Computed values

ScZrSnC (space group P63mc) by r2SCAN meta-GGA → Im ε_inter at ħω = 0.5 eV 38, Im ε_inter at ħω = 0.75 eV 45, Im ε_inter at ħω = 1 eV 30, Im ε_inter at ħω = 1.25 eV 21, Im ε_inter at ħω = 1.5 eV 19, Im ε_inter at ħω = 2 eV 20
Tb2AuAl6Si4 (space group #166) by r2SCAN meta-GGA → Im ε_inter at ħω = 3 eV 16, Im ε_inter at ħω = 5 eV 11
full-Heusler Fe2TiSn by r2SCAN meta-GGA → Im ε_inter at ħω = 3 eV 18, Im ε_inter at ħω = 5 eV 11
ZrPd2Zn3 (space group #99) by r2SCAN meta-GGA → Im ε_inter at ħω = 3 eV 9.1, Im ε_inter at ħω = 5 eV 6.9
BiSb2Se4 (space group Cmcm) by r2SCAN+rVV10 → Im ε_inter at ħω = 3 eV 19, Im ε_inter at ħω = 5 eV 5.2
B2 ScCd by r2SCAN meta-GGA → Im ε_inter at ħω = 0.5 eV 0.76, Im ε_inter at ħω = 0.75 eV 3.3, Im ε_inter at ħω = 1 eV 12, Im ε_inter at ħω = 1.25 eV 21, Im ε_inter at ħω = 1.5 eV 21, Im ε_inter at ħω = 2 eV 15
Sc2Rh5SiB2 (space group #127) by r2SCAN meta-GGA → Im ε_inter at ħω = 0.5 eV 47, Im ε_inter at ħω = 0.75 eV 35, Im ε_inter at ħω = 1 eV 26, Im ε_inter at ħω = 1.25 eV 20, Im ε_inter at ħω = 1.5 eV 20, Im ε_inter at ħω = 2 eV 17
CaSn3S4 (space group #65) by r2SCAN meta-GGA → Im ε_inter at ħω = 0.5 eV 4.7, Im ε_inter at ħω = 0.75 eV 4.9, Im ε_inter at ħω = 1 eV 5.4, Im ε_inter at ħω = 1.25 eV 6.6, Im ε_inter at ħω = 1.5 eV 8.7, Im ε_inter at ħω = 2 eV 11
Rb2TlTeSe (space group #11) by r2SCAN+rVV10 → Im ε_inter at ħω = 0.5 eV 1.1, Im ε_inter at ħω = 0.75 eV 0.41, Im ε_inter at ħω = 1 eV 0.00, Im ε_inter at ħω = 1.25 eV 0.23, Im ε_inter at ħω = 1.5 eV 0.71, Im ε_inter at ħω = 2 eV 1.5
CuGe2SiAs4 (space group #42) by r2SCAN meta-GGA → Im ε_inter at ħω = 0.5 eV 5.3, Im ε_inter at ħω = 0.75 eV 3.4, Im ε_inter at ħω = 1 eV 5.7, Im ε_inter at ħω = 1.25 eV 7.6, Im ε_inter at ħω = 1.5 eV 7.3, Im ε_inter at ħω = 2 eV 9.8
Pd5AuH4 (space group C2/m) by r2SCAN meta-GGA → Im ε_inter at ħω = 3 eV 8.6, Im ε_inter at ħω = 5 eV 4.2
Ga12Al6Ge (space group #148) by r2SCAN meta-GGA → Im ε_inter at ħω = 0.5 eV 232, Im ε_inter at ħω = 0.75 eV 126, Im ε_inter at ħω = 1 eV 82, Im ε_inter at ħω = 1.25 eV 58, Im ε_inter at ħω = 1.5 eV 42, Im ε_inter at ħω = 2 eV 24